Computed values

aqueous cleavage of the Si-O bond of Si(CH3)3-OSi(OH)3 (a cluster model of a silylated oxide or low-k film) by water (helped by F⁻), 1 M etchant, +3 explicit H2O, direct reaction, no adduct formed / r2SCAN-D4/SMD//B3LYP-D4 (remark: this method missed its lab check) / Gibbs energy barrier at 25 °C (largest rise from the reactants or any minimum reached first) 109.4 kJ/mol / log10 of the Eyring rate per bond in s⁻¹ (25 °C, 1 mol/L of etchant) -6.4
P–F bond cleavage in [PH(O)$_2$–F]⁻ via acid hydrolysis with aqueous H$_3$O⁺, 3 added explicit waters, c(etchant) = 1 mol/L, along the associative path / PBE0-D3(BJ)/SMD//B3LYP-D4 (remark: this method missed its lab check; probably too high, as the hydronium must stay beside the bond) / Gibbs energy barrier at 25 °C (largest rise from the reactants or any minimum reached first) 85.7 kJ/mol / log10 of the Eyring rate per bond in s⁻¹ (25 °C, 1 mol/L of etchant) -2.2
silicon nitride wet-etch step in which aqueous HF with H$_3$PO$_4$ breaks the Si-N bond of the model cluster Si(NHSiH$_3$)$_2$(OH)-NHSiH$_3$, 3 further explicit waters, etchant at 1 mol/L, its parts already together, a second alternative to the lowest path found, associative path / ωB97M-V/C-PCM//B3LYP-D4 (remark: this method missed its lab check; ωB97M-V's Si-N barriers are far below those from measured etch rates) / Gibbs energy barrier at 25 °C (largest rise from the reactants or any minimum reached first) 51.5 kJ/mol
oxidative attack of CH3C(O)OOH on the Ge–H bond of the SiGe model cluster Ge(SiH$_3$)F$_2$-H in aqueous solution, extra explicit H2O: 3, etchant: 1 mol/L, reaction type: multistep oxidation / r2SCAN-D4/SMD//B3LYP-D4 (remark: this method missed its lab check; ωB97M-V's barriers for Ge and SiGe are far above those from measured etch rates) / Gibbs energy barrier at 25 °C (largest rise from the reactants or any minimum reached first) 79.6 kJ/mol / log10 of the Eyring rate per bond in s⁻¹ (25 °C, 1 mol/L of etchant) -1.2
the aqueous cleavage of the Ge-Sn bond of GeH3-SnH3 (a cluster model of GeSn) by water, 3 further explicit waters, in pure water, direct path with no adduct / ωB97M-V/SMD//B3LYP-D4 (remark: this method missed its lab check) / Gibbs energy barrier at 25 °C (largest rise from the reactants or any minimum reached first) 140.6 kJ/mol / log10 of the Eyring rate per bond in s⁻¹ (25 °C, in pure water) -11.8
HF attack on the germanium model cluster GeH(GeH$_3$)(OH)-GeH$_3$ with Ge–Ge bond rupture in aqueous solution, 1 M etchant, +3 explicit H2O, direct reaction, no adduct formed / ωB97M-V/C-PCM//B3LYP-D4 (remark: this method missed its lab check; ωB97M-V's barriers for Ge and SiGe are far above those from measured etch rates) / Gibbs energy barrier at 25 °C (largest rise from the reactants or any minimum reached first) 145.4 kJ/mol / log10 of the Eyring rate per bond in s⁻¹ (25 °C, 1 mol/L of etchant) -12.7
water-induced rupture of the Si–Si bond in the model SiGe cluster SiH$_2$(OH)-Si(SiH$_3$)(GeH$_3$)$_2$ in aqueous medium, 3 additional explicit water molecules, pure water, direct pathway without an adduct / ωB97M-V/C-PCM//B3LYP-D4 (remark: this method missed its lab check) / Gibbs energy barrier at 25 °C (largest rise from the reactants or any minimum reached first) 89.1 kJ/mol / log10 of the Eyring rate per bond in s⁻¹ (25 °C, in pure water) -2.8
HF-mediated Si–N bond cleavage in the Si(NHSiH$_3$)$_2$(NH$_2$)-NH$_2$ cluster model of SiN_x in water, 3 added explicit waters, c(etchant) = 1 mol/L, associative path instead of the lowest path located / ωB97M-V/C-PCM//B3LYP-D4 (remark: this method missed its lab check; ωB97M-V's Si-N barriers are far below those from measured etch rates) / Gibbs energy barrier at 25 °C (largest rise from the reactants or any minimum reached first) 27.9 kJ/mol
water-induced Si-C bond scission in the Si(OH)$_3$-CH$_2$SiH$_3$ cluster model of SiC or SiCO in aqueous solution, 2 additional explicit water molecules, pure water, direct pathway without an adduct / LC-ωPBE-D3(BJ)/SMD//B3LYP-D4 (remark: this method missed its lab check) / Gibbs energy barrier at 25 °C (largest rise from the reactants or any minimum reached first) 201.8 kJ/mol / log10 of the Eyring rate per bond in s⁻¹ (25 °C, in pure water) -22.6
Ti–O bond cleavage in Ti(OH)$_2$F-OTi(OH)$_3$ (a cluster model of TiO$_2$) by HF in aqueous solution, with 3 extra explicit water molecules and 1 M etchant, route where the new group first attaches to the metal / LC-ωPBE-D3(BJ)/SMD//B3LYP-D4 (remark: this method missed its lab check; the metal has fewer neighbors than in many solids, so may react far more easily than its film; the metal may hold too few waters; ωB97M-V's barriers on metals are below measured ones; forms with a further bridge, which can be much lower, were left out) / Gibbs energy barrier at 25 °C (largest rise from the reactants or any minimum reached first) 43.0 kJ/mol / log10 of the Eyring rate per bond in s⁻¹ (25 °C, 1 mol/L of etchant) 5.3
breaking of the Si–N bond by two molecules of aqueous HF in a Si(NH$_2$)$_3$-N(SiH$_3$)$_2$ cluster representing silicon nitride, explicit solvation by 3 extra waters, 1 molar etchant in preassociated form, associative channel / r2SCAN-D4/SMD//B3LYP-D4 (remark: this method missed its lab check; probably overstates the barrier, as another protonated group would leave first; another path, with a much lower barrier, may be taken instead; ωB97M-V's Si-N barriers are far below those from measured etch rates) / Gibbs energy barrier at 25 °C (largest rise from the reactants or any minimum reached first) 71.1 kJ/mol / log10 of the Eyring rate per bond in s⁻¹ (25 °C, 1 mol/L of preassociated etchant) 0.3
aqueous cleavage of the Si-Si bond of Si(SiH3)(CH3)(OH)-SiH3 (a cluster model of silicon with carbon) by water, 3 additional explicit water molecules, pure water, direct pathway without an adduct / r2SCAN-D4/SMD//B3LYP-D4 (remark: this method missed its lab check) / Gibbs energy barrier at 25 °C (largest rise from the reactants or any minimum reached first) 103.5 kJ/mol / log10 of the Eyring rate per bond in s⁻¹ (25 °C, in pure water) -5.3
oxidation of the Si–Si bond in the silicon cluster model SiH(OH)$_2$–SiH$_3$ by aqueous peracetic acid, extra explicit H2O: 3, etchant: 1 mol/L, reaction type: multistep oxidation / LC-ωPBE-D3(BJ)/SMD//B3LYP-D4 (remark: this method missed its lab check) / Gibbs energy barrier at 25 °C (largest rise from the reactants or any minimum reached first) 85.2 kJ/mol / log10 of the Eyring rate per bond in s⁻¹ (25 °C, 1 mol/L of etchant) -2.1
H$_2$PO$_4$⁻-assisted Si–O hydrolysis step in the aqueous etching of SiO$_2$ (modeled by the Si(OH)$_2$F-OSiH$_3$ cluster), 3 added explicit waters, c(etchant) = 1 mol/L, associative path instead of the lowest path located / ωB97M-V/SMD//B3LYP-D4 (remark: this method missed its lab check) / Gibbs energy barrier at 25 °C (largest rise from the reactants or any minimum reached first) 51.0 kJ/mol
the aqueous cleavage of the Zr-O bond of Zr(OH)3-OZr(OH)3 (a cluster model of ZrO2) by H2SO4, 3 further explicit waters, etchant at 1 mol/L, its parts already together, an alternative to the lowest path found, a path on which the metal first binds the new group / ωB97M-V/SMD//B3LYP-D4 (remark: this method missed its lab check; the metal has fewer neighbors than in many solids, so may react far more easily than its film; the metal may hold too few waters; ωB97M-V's barriers on metals are below measured ones; forms with a further bridge, which can be much lower, were left out) / Gibbs energy barrier at 25 °C (largest rise from the reactants or any minimum reached first) 57.0 kJ/mol
aqueous oxidation of the Si-H bond of SiH-H on an edge of a ten-atom cage cut from silicon and capped with H, as on a (100) face (a cluster model of silicon) by HO2⁻, extra explicit H2O: 3, etchant: 1 mol/L, reaction type: multistep oxidation / r2SCAN-D4/SMD//B3LYP-D4 (remark: this method missed its lab check) / Gibbs energy barrier at 25 °C (largest rise from the reactants or any minimum reached first) 34.7 kJ/mol / log10 of the Eyring rate per bond in s⁻¹ (25 °C, 1 mol/L of etchant) 6.7